Calculated properties

We ran r2SCAN+rVV10 on CdP8Te (P2, monoclinic) and found that its calculated density is 3.40 g/cm^3, its E_compound − E_competing phases is 33 meV atom⁻¹ and its cohesive energy Ec is 3.29 eV per atom. We ran r2SCAN+rVV10 on TlLaOSe (P21/m) and found that its calculated density is 7.58 g/cm^3, its E_compound − E_competing phases is 28 meV atom⁻¹ and its cohesive energy Ec is 5.31 eV per atom.